[r²SCAN] Pd5AgP (P4/mmm), (113) surface: surface energy = 1.40 J/m²
[r²SCAN] Ba2Ta5O9 (P4/mmm): formation energy = -2.83 eV per atom
[r2SCAN, against HSE06's band edges] α-zinc molybdenum oxide, Zn-site Cu (CuZn): defect's donor level, below the conduction-band bottom = 4.01 eV, defect's acceptor level, above the valence-band top = 3.46 eV, defect's deepest level, from the nearer band edge = 1.63 eV
[HSEsol] Mg16Sn15GeAs16P16 (C2): formation energy = -0.37 eV per atom
[r²SCAN] TlAgTe (Pnma): density = 8.55 g/cm³, energy above competing phases = -12 meV/atom, cohesive energy = 2.67 eV/atom
[r²SCAN] Mg8Ag4Cd (I4/mmm): bulk modulus = 55 GPa
[r2SCAN+rVV10] CF4 (perfluoromethane) (C2/c): formation energy = -2.04 eV per atom
[HSE06] CuC6N5H4 (P-1): calculated band gap = 3.05 eV
[HSE06] BeSiO3 (P21): calculated band gap = 7.58 eV
[HSE06] HgIn2Se3 (P3m1): calculated band gap = 0.00 eV
[r2SCAN+rVV10] Cs3GeSe3 (C2/c), neutral Se vacancy (VSe), Se-rich conditions: formation energy = 2.10 eV
[r2SCAN+rVV10] Th2Ga (I4/mcm): net magnetic moment = 0.00 μB per atom